Q: What does DFT-r2SCAN give for LiKSi2O5 (space group P2_1)?
A: The minimum silicon–oxygen bond distance d_min is 1.57 Å, the minimum lithium–oxygen bond distance d_min is 1.89 Å and the minimum potassium–oxygen bond distance d_min is 2.73 Å.

Task: estimate the DFT-r2SCAN result for Sc5AsS4 (space group Immm).
Answer: temperature coefficient of resistivity at 300 K 0.36 % per K, volume resistivity at 77 K 4.8 μΩ-cm, ρ_wire (8 nm, 300 K, best of three axes) 41 μΩ-cm, current-weighted MFP at 300 K 3.8 nm, transport relaxation time τtr (Drude model, 300 K) 5.2 fs and κel at 300 K from the Wiedemann–Franz relation 23 W/mK

Task: estimate the DFT-r2SCAN result for W2ZnCuO8 (space group P1).
Answer: vibrational free energy at 50 K 70 meV atom⁻¹, vibrational free energy at 100 K 69 meV atom⁻¹, vibrational free energy at 200 K 60 meV atom⁻¹, vibrational free energy at 298 K 43 meV atom⁻¹, vibrational free energy at 600 K -42 meV atom⁻¹ and vibrational free energy at 1000 K -210 meV atom⁻¹

Q: What does DFT-r2SCAN give for octalithium silicate (space group P6_3cm)?
A: The highest linear electro-optical (Pockels) coefficient is 1.59 pm/V, the (n³r)_max is 6.81 pm/V and the maximum electro-optic figure of merit n³r/ε (ε along the field) is 1.01 pm/V.

Q: What does DFT-r2SCAN give for Al3RuSc4 (space group P4/mmm)?
A: The vibrational free energy at 50 K is 40 meV atom⁻¹, the vibrational free energy at 100 K is 38 meV atom⁻¹, the vibrational free energy at 200 K is 24 meV atom⁻¹, the vibrational free energy at 298 K is 1 meV atom⁻¹, the vibrational free energy at 600 K is -112 meV atom⁻¹ and the vibrational free energy at 1000 K is -322 meV atom⁻¹.

Task: estimate the r2SCAN+rVV10 result for SbAsTe3 (space group C2/m) (300 K).
Answer: frequency at which the normalised accumulated lattice thermal conductivity for 100 nm crystallites reaches 50% 34 cm-1 and frequency at which the normalised accumulated lattice thermal conductivity for 100 nm crystallites reaches 90% 99 cm-1

Q: What does DFT-r2SCAN give for pyrochlore Pt2Nd2O7 (300 K)?
A: The frequency at which the normalised accumulated lattice thermal conductivity reaches 50% is 47 cm-1 and the frequency at which the normalised accumulated lattice thermal conductivity reaches 90% is 153 cm-1.

Task: estimate the r2SCAN+U result for strontium manganate(VI) (space group P2_1/c).
Answer: rms displacement u_rms of O along [100] at T = 298 K 0.123 Å, u_rms(O) along b at 298 K 0.128 Å and rms vibrational amplitude of oxygen in the c direction at 298 K 0.124 Å

Task: estimate the r2SCAN+U and HSE06 result for perovskite erbium orthoferrite.
Answer: frequency ω of the strongest infrared-active mode 324 cm-1, intensity of the strongest IR band 933 km/mol, total intensity of the IR-active modes 4877 km/mol and highest longitudinal-optic (LO) polar mode frequency 675 cm-1

Task: estimate the r2SCAN + SOC result for electron carriers in bismuth oxysulfide (space group P-3m1).
Answer: Seebeck coefficient α for a doping density of 1e+18/cm³ at 600 K -632 uV/K, Seebeck coefficient α for a doping density of 1e+19/cm³ at 600 K -438 uV/K, Seebeck coefficient α for a doping density of 1e+20/cm³ at 600 K -268 uV/K and Seebeck coefficient α for a doping density of 1e+21/cm³ at 600 K -127 uV/K

Q: What does DFT-r2SCAN give for AuOF (space group R-3) (600 K)?
A: The frequency at which the normalised accumulated lattice thermal conductivity reaches 50% is 22 cm-1 and the frequency at which the normalised accumulated lattice thermal conductivity reaches 90% is 62 cm-1.

Q: What does HSE06 + SOC give for electron carriers in zirconium disulfide (space group P6_3mc)?
A: The maximum PF/τ at 300 K is 39 ×10¹⁰ W/(m K² s), the maximum PF/τ at 600 K is 82 ×10¹⁰ W/(m K² s) and the maximum PF/τ at 900 K is 120 ×10¹⁰ W/(m K² s).

Q: What does DFT-r2SCAN give for RhPS (space group P2_13)?
A: The average longitudinal optical (LO) phonon energy is 48 meV.

Q: What does DFT-r2SCAN give for sodium silicide (space group C2/c) (300 K)?
A: The median heat-carrier MFP is 6.5 nm, the median phonon group velocity (heat-carrying modes) is 2.4 km/s and the median lifetime of the phonons responsible for heat conduction is 2.4 ps.

Q: What does r2SCAN+U and HSE06 give for AlMnBaF7 (space group C2/c)?
A: The frequency ω of the strongest infrared-active mode is 581 cm-1, the intensity of the strongest IR band is 397 km/mol, the total intensity of the IR-active modes is 2785 km/mol and the highest longitudinal-optic (LO) polar mode frequency is 691 cm-1.

Task: estimate the DFT-r2SCAN result for Ru2CaO6 (space group Pnma).
Answer: mean phonon frequency ⟨ω⟩ for Ca atoms 211 cm-1, mean phonon frequency ⟨ω⟩ for Ru atoms 249 cm-1 and mean phonon frequency ⟨ω⟩ for O atoms 433 cm-1